First-principles data

At the transition-state theory on r2SCAN+rVV10 level, the reaction O-H* + ZrCl4 → O-ZrCl3* + HCl at a full inhibitor layer of butanethiol (bound by BuSH + OH* → C4H9S* + H2O; 3.3 per nm²), less one molecule per cell, on a-HfO$_2$ with a surface OH coverage of 6.7 per nm² (10 Pa gas pressure, 1.19 nm² cell) (remark: not checked against measurements; an unconfirmed saddle; one patch of a glass that a learned potential made; the separated products may be too high; with estimated vibrations) shows a common logarithm of the net per-site reaction rate in s⁻¹ at 150 °C, competition from other reactions ignored of 1.0, a common logarithm of the net per-site reaction rate in s⁻¹ at 250 °C, competition from other reactions ignored of 3.5 and a common logarithm of the net per-site reaction rate in s⁻¹ at 350 °C, competition from other reactions ignored of 3.7.